PBEsol predicts that cubic Cd3ZnS4 (P-43m, no. 215) (at 3 gigapascals) has a wavenumber of the lowest-lying optical phonon at the Brillouin zone centre (negative if imaginary) of 47.88 cm^-1, a mean phonon thermal conductivity κ_ph at a temperature of 300 K of 7.442 W/m·K and an average κ_L at room temperature (isotopically pure) of 7.726 W/m·K. PBEsol predicts that rhombohedral CaBiO3 (R3, no. 146) has a Debye temperature from elastic constants of 344.7 K. r²SCAN+rVV10+SOC gives monoclinic HgPb2I2Cl2 (Cm, no. 8) a conduction-band effective mass of 0.27 m₀. r²SCAN0 gives GaAl2B2N5 (Imm2) (at 4 GPa) a calculated E_g (direct) of 5.241 eV.